First-principles data

According to RPBE//r2SCAN+rVV10, the reaction BH2* → BH* + H* (decomposition of an adsorbed fragment; the group's H moves to a surface C atom that is bonded to its site) at two bonded surface atoms (C-BH2 and bare C) on diamond(110) that is otherwise H-covered (1.07 nm² cell) (remark: r2SCAN+rVV10 missed its lab check on barriers; other bonds change too; the surface rearranged as it relaxed) has an E$_a$ of 1.19 eV and a reverse barrier height of 0.93 eV.
At the RPBE//r2SCAN+rVV10 level, the etch step (*Ge)GeF3 + H(g) → *Ge• + GeHF3(g) (H• breaking the last Ge-Ge back bond; once the site has reacted with 2 F2) on Ge(110) capped by a monolayer of F, one on each topmost Ge (1.36 nm² cell) (remark: not checked against measurements; other bonds change too) shows a ΔE$_{rxn}$ (separated reactants → separated products) of -3.31 eV, a reaction energy to the adsorbed products, referenced to the separated reactants, excluding desorption of -2.91 eV and an E$_{des}$ of the gaseous product of -0.40 eV.
At the rev-vdW-DF2 level, 1,3-cyclohexadiene on Mo(110) at a precoverage of 1.7×10¹⁴ C$_6$H$_6$ cm⁻² (1.75 nm² cell, chd: 1,3-cyclohexadiene) shows a minimum bond length from adsorbed-species carbon to surface molybdenum of 2.17 Å, a minimum bond length from adsorbed-species hydrogen to surface molybdenum of 2.14 Å and a longest C–C bond in the adsorbed species of 1.54 Å.
According to HSE06-D3(BJ)//r2SCAN+rVV10 with a CCSD(T) cluster correction, the reaction N-H* + SiMe2(OMe)2 → N-SiMe2(OMe)* + MeOH (first ligand exchange) on β-Si$_3$N$_4$(0001) (NH$_2$: 6.0/nm², NH: 6.0/nm²) (1.50 nm² cell) (remark: r2SCAN+rVV10 missed its lab check on barriers; a higher saddle may lie on the way) has an activation energy E$_a$ measured from the adsorbed state of 1.32 eV, a barrier height measured from the separated reactants of 0.73 eV, an activation barrier for the reverse reaction, starting from the adsorbed products of 1.14 eV and an overall energy barrier including desorption (largest rise from any state to a subsequent one) of 1.32 eV.
According to DFT (r2SCAN), an O atom (bonded to 2 In and 2 Ga; 2.49 Å from the defect) at an O vacancy holding one H (charge +1; as H on metal; the missing O was bonded to 1 In, 1 Ga and 1 Zn; nearest metals Ga at 1.8 Å, In at 2.1 Å, Zn at 2.3 Å, Ga at 3.1 Å and In at 3.7 Å) in amorphous In-Ga-Zn oxide (In:Ga:Zn = 3:2:1) (remark: such values missed their lab check; a learned potential made the glass; the sign means little, as η is near 1) has a ¹⁷O NMR quadrupolar coupling parameter C_Q of -2.68 MHz and a quadrupole asymmetry parameter η of 0.99.
According to r2SCAN+rVV10, the reaction O-H* + O-SiHMe2* → (O)2SiMe2* + H2 (later ligand exchange; following O-H* + SiH2Me2 → O-SiHMe2* + H2; the grafted Si is bonded to one O of the surface) on amorphous SiO$_2$ surface bearing 4.1 OH groups per nm² (1.45 nm² cell) (remark: one patch of a glass that a learned potential made) has a q$_{Bader}$ of the reacting Si atom at the TS of 3.06 e.
At the DFT (r2SCAN) level, an O atom (of a hydroxyl; neighbours Ga at 2.12 Å (which has 5 O), In at 2.15 Å (5 O), In at 2.27 Å (6 O); H at 0.975 Å; 0.97 Å from the defect) at interstitial H (charge -1; as a hydroxyl; nearest metals In at 2.4 Å, Ga at 2.5 Å, In at 2.8 Å, In at 2.8 Å and In at 3.2 Å) in amorphous InGaZnO_x (In/Ga/Zn molar ratio 2/1/1) (remark: not checked against measurements; a learned potential made the glass; it may ionize in a larger cell; metals trap two of the electrons, and in HSE06 such forms are almost never as stable as charge +1; includes a lasting rearrangement of the glass; without the cell's charged background, about 0.2 eV higher per unit of positive charge; with the core hole its sign may differ) shows an O 1s binding energy shift without final-state effects, relative to the O average in the defect-free film of 0.85 eV and an initial-state O 1s core-level binding energy shift relative to the same atom in the defect-free structure of 0.72 eV.
At the HSE06 on r2SCAN geometries level, an O atom (bonded to 4 In; 3.87 Å from the defect) at an O vacancy holding one H (charge -1; as H on metal; the missing O was bonded to 3 In and 1 Zn; nearest metals In at 2.0 Å, Zn at 2.4 Å, In at 2.4 Å, In at 2.5 Å and Zn at 2.9 Å) in amorphous InGaZnO_x (In/Ga/Zn molar ratio 2/1/3) (remark: such values missed their lab check; a learned potential made the glass; metals trap two of the electrons, and in HSE06 such forms are almost never as stable as charge +1; includes a lasting rearrangement of the glass) shows a ¹⁷O NMR quadrupolar coupling parameter C_Q of -2.18 MHz.